Task: estimate the r²SCAN+rVV10 result for Rb<sub>3</sub>Ag<sub>2</sub>HgCl<sub>9</sub> (#164).
Answer: volume-normalized absorption cross section of a small nanosphere in water (400–700 nm) 5.6 μm²/μm³ and volume-normalized absorption cross section of a small nanosphere in water (700–1350 nm) 36 μm²/μm³

Task: estimate the r2SCAN result for W3Mo4 (I4/mmm).
Answer: volume-normalized absorption cross section of a small nanosphere in water (400–700 nm) 9.3 μm²/μm³ and volume-normalized absorption cross section of a small nanosphere in water (700–1350 nm) 5.0 μm²/μm³

Task: estimate the r2SCAN result for Hf<sub>4</sub>GaC<sub>2</sub>Te (#187).
Answer: volume-normalized absorption cross section of a small nanosphere in water (400–700 nm) 18 μm²/μm³ and volume-normalized absorption cross section of a small nanosphere in water (700–1350 nm) 5.7 μm²/μm³

Q: What does r2SCAN give for CaLa3S4 (Cmmm)?
A: The volume-normalized absorption cross section of a small nanosphere in water (400–700 nm) is 28 μm²/μm³ and the volume-normalized absorption cross section of a small nanosphere in water (700–1350 nm) is 28 μm²/μm³.

Task: estimate the r²SCAN+rVV10 result for Cs4IrH6 (R-3c).
Answer: volume-normalized absorption cross section of a small nanosphere in water (400–700 nm) 2.3 μm²/μm³ and volume-normalized absorption cross section of a small nanosphere in water (700–1350 nm) 14 μm²/μm³

Task: estimate the r2SCAN result for TaPtAl (#107).
Answer: volume-normalized absorption cross section of a small nanosphere in water (400–700 nm) 12 μm²/μm³ and volume-normalized absorption cross section of a small nanosphere in water (700–1350 nm) 3.4 μm²/μm³

Q: What does r2SCAN give for Ba<sub>2</sub>InTiO<sub>6</sub> (#225)?
A: The volume-normalized absorption cross section of a small nanosphere in water (400–700 nm) is 1.2 μm²/μm³ and the volume-normalized absorption cross section of a small nanosphere in water (700–1350 nm) is 14 μm²/μm³.

Task: estimate the r2SCAN result for Ti<sub>2</sub>NiAl (#139).
Answer: volume-normalized absorption cross section of a small nanosphere in water (400–700 nm) 13 μm²/μm³ and volume-normalized absorption cross section of a small nanosphere in water (700–1350 nm) 5.2 μm²/μm³

Task: estimate the r²SCAN+rVV10 result for Y<sub>6</sub>Ge<sub>2</sub>PTe<sub>3</sub> (#12).
Answer: volume-normalized absorption cross section of a small nanosphere in water (400–700 nm) 13 μm²/μm³ and volume-normalized absorption cross section of a small nanosphere in water (700–1350 nm) 4.4 μm²/μm³

Q: What does r2SCAN give for Nb3V3Sb2 (R32)?
A: The volume-normalized absorption cross section of a small nanosphere in water (400–700 nm) is 11 μm²/μm³ and the volume-normalized absorption cross section of a small nanosphere in water (700–1350 nm) is 3.4 μm²/μm³.

Task: estimate the r2SCAN result for Y<sub>5</sub>Pt<sub>2</sub>Au<sub>2</sub> (#64).
Answer: volume-normalized absorption cross section of a small nanosphere in water (400–700 nm) 25 μm²/μm³ and volume-normalized absorption cross section of a small nanosphere in water (700–1350 nm) 5.5 μm²/μm³

Task: estimate the r2SCAN result for ZrNbNi (P21/m).
Answer: volume-normalized absorption cross section of a small nanosphere in water (400–700 nm) 13 μm²/μm³ and volume-normalized absorption cross section of a small nanosphere in water (700–1350 nm) 3.4 μm²/μm³

Task: estimate the r2SCAN result for SrMg<sub>3</sub>Au<sub>3</sub> (#176).
Answer: volume-normalized absorption cross section of a small nanosphere in water (400–700 nm) 23 μm²/μm³ and volume-normalized absorption cross section of a small nanosphere in water (700–1350 nm) 3.7 μm²/μm³

Task: estimate the r2SCAN result for shandite-type Pd<sub>3</sub>Pb<sub>2</sub>Se<sub>2</sub>.
Answer: volume-normalized absorption cross section of a small nanosphere in water (400–700 nm) 13 μm²/μm³ and volume-normalized absorption cross section of a small nanosphere in water (700–1350 nm) 5.5 μm²/μm³

Q: What does r2SCAN give for NdAuGe (#186)?
A: The volume-normalized absorption cross section of a small nanosphere in water (400–700 nm) is 18 μm²/μm³ and the volume-normalized absorption cross section of a small nanosphere in water (700–1350 nm) is 2.4 μm²/μm³.

Q: What does r2SCAN give for Ca<sub>3</sub>MgAl (#221)?
A: The volume-normalized absorption cross section of a small nanosphere in water (400–700 nm) is 36 μm²/μm³ and the volume-normalized absorption cross section of a small nanosphere in water (700–1350 nm) is 6.4 μm²/μm³.